LiB5C in P212121
functional: r2SCAN+rVV10 with independent particles and HSE06's gap, where absorption reaches 1 per μm
remark: 0.84 eV above the gap
photon energy at α = 1 × 10⁴ cm⁻¹: 3.08 eV

cubic Cs$_2$TlInF$_6$ in Fm$\bar{3}$m
functional: DFT (r2SCAN)
calculated E$_g$: 4.60 eV

tetragonal Ti$_2$TaAu in P4/mmm
functional: linear response in PBEsol
electron-phonon coupling parameter λ$_{el}$-ph: 0.56

trigonal K$_3$Cl$_2$F$_5$ in P$\bar{3}$m1
functional: hybrid DFT (HSE06)
calculated E$_g$: 5.22 eV

rhombohedral K$_2$GeAs$_2$O$_6$ in R$\bar{3}$m
functional: hybrid DFT (HSE06)
calculated lowest direct bandgap: 4.65 eV
mass per unit volume: 4.23 g/cm³

orthorhombic K$_2$NaGaP$_2$ in Ibam, gap: HSE06, wavelength: 589, thickness: 500
functional: r2SCAN with independent particles and HSE06's gap, where absorption reaches 1 per μm
photon energy at α = 1 × 10⁴ cm⁻¹: 2.42 eV

monoclinic LiZr$_2$N$_3$ in C2/m
functional: r2SCAN, of the electrons alone, at long wavelengths
optical index n: 3.036
Δn: 0.104

PbCuSF in P4/nmm
functional: r2SCAN+rVV10
calculated lowest direct bandgap: 1.54 eV